{"compound": "thermal ALD of Mo on Mo(110) using Mo(PhMe)2 followed by N2O", "system": "doses: 10 Pa for 2 s then 100 Pa for 10 s, with 5 s purges", "method": "a mean-field microkinetic model on optB88-vdW//rev-vdW-DF2 (worse than guessing on published processes)", "remark": "this model missed its lab check; depends on steps whose barriers are unknown; the model has no sink for the precursor's carbon, so any that stays limits growth; saturation is unsure, as dense layers rebuild the surface; no growth of Mo, with solid MoO2 favoured; that may be false, as this functional puts deposition too far uphill; the lack of growth may be false, as a ligand can't leave in the model", "net Mo growth per cycle (100 °C) [atoms/nm²]": 0.00, "net Mo growth per cycle (200 °C) [atoms/nm²]": 0.00, "net Mo growth per cycle (300 °C) [atoms/nm²]": 0.00}